1. CH3C(O)2CC(C)O adsorbed on Mo(110): RPBE//rev-vdW-DF2 (remark: the same calculation in rev-vdW-DF2 missed its lab check; some starts fell apart, so it may be short-lived) formation energy (against CH4(g), H2O(g) and H2(g)) 6.43 eV
2. oxygen vacancy in amorphous mixed In–Zn oxide, metal ratio In:Zn = 1:3, mean of 3 O sites, each with 3 In + 1 Zn nearest neighbours, EF = CBM, against ½O2: HSE06 (remark: a learned potential made the glass; not checked against measurements) formation energy (charge +2) 2.22 eV
3. atomic hydrogen adsorbed on rhodium (111) with chlorine preadsorbed at 7.0 atoms/nm², in-plane cell area 1.01 nm²: r2SCAN+rVV10//rev-vdW-DF2 (remark: the same calculation in rev-vdW-DF2 missed its lab check on clean surfaces; the slab's lower magnetic state isn't used) formation energy (against H2(g)) -0.34 eV, change in adsorption energy from the clean surface (positive if weaker) 0.30 eV
4. CH3C adsorbed on Al-terminated θ-CuAl2(001): r2SCAN+rVV10//rev-vdW-DF2 (remark: the same calculation in rev-vdW-DF2 missed its lab check) formation energy (against CH4(g) and H2(g)) 1.70 eV
5. BC adsorbed on Si-terminated NbSi2(10-12): RPBE//rev-vdW-DF2 (remark: the same calculation in rev-vdW-DF2 missed its lab check) formation energy (against BH3(g), CH4(g) and H2(g)) 0.73 eV
6. H2 interstitial in amorphous In-Ga oxide with a cation ratio of In:Ga = 1:2, mean over positions adjacent to cavities, electron chemical potential at the CBM, measured from H2 gas: HSE06 (relaxed in HSE06) (remark: a learned potential made the glass; not checked against measurements) formation energy (charge 0, where H2 stays whole) 0.35 eV
7. O vacancy near the a-HfO2/monolayer-MoS2 interface, in a-HfO2, 4.2 Å from interface 1, site bonded to 3 Hf, EF at the monolayer MoS2 VBM, referenced to molecular O2: HSE06+D3(BJ) (remark: one site in one model; a lower structure may be missing; not checked against measurements) formation energy (charge +2) 0.76 eV
8. an interstitial N2 molecule in amorphous In-Ga oxide (In:Ga = 1:1), at a site beside a void where it rests at charge 0 as an N2 molecule, with N bonded to no metal, and N bonded to no metal, Fermi level at the conduction band minimum, against N2 gas: DD-PBE0 (remark: a learned potential made the glass; not checked against measurements; without dispersion; one site in one model) formation energy (charge 0) 0.97 eV
9. O-O dimer formed by self-trapped holes (peroxide, defect charge +2) in an amorphous oxide with cation ratio In:Ga:Zn = 2:3:1, on atoms at most a few Å from an O site at the VB maximum, starting bond distances to Zn/Zn/In = 1.92/1.94/2.02 Å, EC − EF = 0, ref. perfect film: HSE06 (remark: a learned potential made the glass; not checked against measurements, and a related check on crystals missed; one site in one model) formation energy (charge +2) 3.87 eV
10. N_O in amorphous In-Ga oxide (In:Ga = 2:1), O site, pre-defect bonds 1.87/1.89 Å to Ga and 2.41/2.47 Å to In, EF = EC, vs. ½N2 and ½O2: HSE06 (relaxed in HSE06) (remark: a learned potential made the glass; not checked against measurements, and a related check on crystals missed; one site in one model; a lower form of another sort isn't counted) formation energy (charge 0) 4.65 eV
11. self-localized holes in the peroxide configuration (q = +2) in an amorphous In-Ga-O network with 1 In to every 5 Ga, on atoms at most a few Å from an O site at the VB maximum, starting bond distances to Ga/Ga/In = 1.81/1.98/2.07 Å, EC − EF = 0, ref. perfect film: HSE06 (remark: a learned potential made the glass; not checked against measurements, and a related check on crystals missed; one site in one model) formation energy (charge +2) 4.47 eV
12. Al(C2H5)3Cl adsorbed on Al/Sc-terminated Al3Sc(111): RPBE//rev-vdW-DF2 (remark: the same calculation in rev-vdW-DF2 missed its lab check) formation energy (against Al(s), CH4(g), HCl(g) and H2(g)) 3.78 eV
13. CHCHCHC adsorbed on the Ru (0001) facet: r2SCAN+rVV10//rev-vdW-DF2 (remark: the same calculation in rev-vdW-DF2 missed its lab check) formation energy (against CH4(g) and H2(g)) 3.36 eV
14. SiF2N(CH3)2 adsorbed on Si-terminated MnP-type RhSi(011) (axes b < a < c): r2SCAN+rVV10//rev-vdW-DF2 (remark: the same calculation in rev-vdW-DF2 missed its lab check) formation energy (against CH4(g), NH3(g), SiH4(g), HF(g) and H2(g)) -3.43 eV
15. CCNH2 adsorbed on the Co (0001) facet: optB88-vdW//rev-vdW-DF2 (remark: the same calculation in rev-vdW-DF2 missed its lab check) formation energy (against CH4(g), NH3(g) and H2(g)) 2.81 eV
16. BCl adsorbed on Ir(111): RPBE//rev-vdW-DF2 (remark: the same calculation in rev-vdW-DF2 missed its lab check) formation energy (against BH3(g), HCl(g) and H2(g)) -2.51 eV